DFT results

According to DFT-LDA, hexagonal Sc2WB6 (P6/mmm) has an electronic density of states near the Fermi level (within about 0.2 eV) of 0.109 states/eV per atom.
At the HSE06+BSE level, rhombohedral ScGaO3 (R32) shows a real part of the complex refractive index at 589 nm with excitonic effects of 2.151.
At the HSE06 hybrid DFT level, LuAu4Sn (P6/mmm) shows a formation enthalpy of -0.41 eV per atom.
According to HSE06 hybrid DFT, trigonal MgPd3Pt2 (P-3m1) has a lowest Γ-point phonon frequency excluding acoustic modes (imaginary reported as negative) of 80.62 cm^-1.
According to DFT (PBEsol), orthorhombic CsRbHgGeSe4 (I222) has a polycrystalline longitudinal sound velocity of 2.443 km/s, a transverse sound velocity vt of the polycrystalline aggregate of 1.267 km/s and a θD^el of 135.3 K.
At the HSE03 level, monoclinic Ir2Cu2Pt (C2/m) shows a volume of 13.6 A^3/atom.
According to r2SCAN+D3(BJ), triclinic MgAgGaSe2S (P1) has a volume of 23.8 A^3/atom.
At the PET-OMat-S (machine-learned potential) level, rutile vanadium dioxide (P42/mnm) (+2% uniaxial strain parallel to [110]) shows a strain energy of 4.849 meV atom⁻¹ and a uniaxial stress (+ tensile, − compressive) of 7.321 GPa.
According to MS1, RbCd4P2As (P4/mmm) has a me* of 0.10 m_e.
At the r2SCAN+rVV10 level, monoclinic PtTeF2 (P21/m) shows a me* of 0.43 m_e.
At the PET-OMat-S (machine-learned potential) level, tetragonal MgPt2Si (I4/mmm) shows a volume of 14.9 A^3/atom.
At the DFT (PBEsol) level, monoclinic Sn2Si3 (C2/m) shows a formation enthalpy of 0.10 eV per atom.